Q: What does PET-OMAD-S+D3(BJ) (machine-learned potential) give for an atomically thin sheet of Bi2In2As3Br3 (Cm) (2 layers)?
A: The cleaving energy is 0.59 J/m².

Task: estimate the PBE result for a Nb2W3(010) slab (Fmmm) (9.1 Å film).
Answer: ⟨dNN⟩ 2.734 Å, slab thickness d between the centres of the outermost atoms 6.885 Å and shortest interatomic distance 2.670 Å

Q: What does WC give for an antifluorite dimagnesium germanide(111) slab (7.3 Å film)?
A: The ionization potential (IP) is 3.39 eV.

Q: What does PBE give for YLuO3 (R3c)?
A: The mean electronic dielectric constant ε∞ is 4.086, the directionally averaged long-wavelength refractive index is 2.021 and the optical birefringence (extraordinary minus ordinary) is -0.057.

Q: What does PET-MAD-S 1.6 (machine-learned potential) give for MgIn (R-3m)?
A: The bulk modulus B is 44 GPa.

Task: estimate the PBE+D3(BJ) result for an atomically thin sheet of WSSe (P-3m1) (2 layers).
Answer: mh* (harmonic average over directions) 0.721 mₑ

Task: estimate the PBE result for the (11-20) surface of In2AlP2As (P3m1) (8.3 Å film).
Answer: ionization potential (IP) 5.30 eV

Q: What does LDA give for a MgNiO2(11-20) slab (R-3m) (6.0 Å film)?
A: The net magnetization is 0.46 Bohr magnetons per atom.

Task: estimate the rVV10 result for SnGeO2 (P4mm).
Answer: bulk modulus B 43 GPa

Q: What does r2SCAN give for LuScGeSiO7 (P1)?
A: The Sc2GeSiO7–Lu2GeSiO7 mixing energy (Cm endmembers as reference) is -1.341 meV/atom.

Task: estimate the PBE result for the (010) surface of diniobium pentoxide (Nb2O5) (Pmmn) (19.5 Å film).
Answer: ionization potential (IP) 5.83 eV
Experiment gives Nb2O5 (phase not stated) an ionisation energy of 7.79 eV.

Q: What does r2SCAN give for In4PAs2Sb (P3m1)?
A: The lattice parameter a is 4.351 Å and the c is 14.35 Å.

Q: What does PBEsol give for a LiFeSSe(11-20) slab (P3m1) (7.0 Å film) (remark: doubtful: it includes the strain energy of another functional's geometry)?
A: The E_surf is 0.06 J/m².

Q: What does LDA give for the neutral point defect Ge_Pd in full-Heusler LiPd2Ge (32-atom cell)?
A: The mean density of states in a window of roughly ±0.4 eV centred on EF is 0.390 states/eV per atom.

Q: What does LDA give for a rutile tin(IV) oxide(001) slab (6.4 Å film) (remark: doubtful: it includes the strain energy of another functional's geometry)?
A: The E_surf is 2.06 J/m².

Task: estimate the PBEsol result for the neutral point defect Ru_Al in RuCuAl4 (P4/mmm) (24-atom cell).
Answer: mean density of states in a window of roughly ±0.4 eV centred on EF 0.407 states/eV per atom